{"compound": "ZnO", "system": "Cr(Zn) defect, charge +1, spin 3/2, about Cs symmetry, nucleus: Cr with 4 O at 1.88 to 1.92 Å, part of the defect and with the most spin", "method": "r2SCAN on HSE06 geometries", "remark": "not checked against measurements", "⁵³Cr quadrupole coupling constant [MHz]": -22.7}